Task: estimate the r²SCAN result for a RuCo₃Cu(112̄0) slab (R3m) (slab thickness = 5.1 Å).
Answer: calculated band-gap energy 0.0 eV

Task: estimate the GGA-PBEsol result for a bismuth-on-tin substitution (BiSn) in HfCuSn (I4/mmm) (1/10 substitution).
Answer: density of states N(E) averaged over approximately EF ± 0.4 eV 0.347 states/eV per atom

Q: What does vdW-DF3-opt1 give for an AuZn(001) slab (P2₁3) (slab thickness = 5.0 Å)?
A: The E_vac − EF is 4.9 eV.

Q: What does HSE12 give for Mg₈Rh₂Au (P1̄)?
A: The density of states N(E) averaged over approximately EF ± 0.4 eV is 0.271 states/eV per atom.

Q: What does HSE12s give for the (110) surface of Ir4Co (I4/m) (4.2 Å film)?
A: The density of states N(E) averaged over approximately EF ± 0.2 eV is 0.570 states/eV per atom, the degree of spin polarisation around EF is -4.33 % and the max. atomic spin moment ms is 2.601 μ_B.

Q: What does r²SCAN give for an antimony-on-germanium substitution (SbGe) in LaYGeSe (R3m) (1/7 substitution)?
A: The substitution energy is -0.9 eV.

Task: estimate the r²SCAN result for a La₃Au₂Ag₃(101̄0) slab (P6̄2m) (slab thickness = 19.3 Å).
Answer: γ_surf 1.1 J m-2

Task: estimate the HSE result for ordered TaPd₉In₀.₅Ga₁.₅ (I4/mmm) (remark: doubtful: it includes the strain energy of another functional's geometry).
Answer: formation energy from the elements -0.7 eV/atom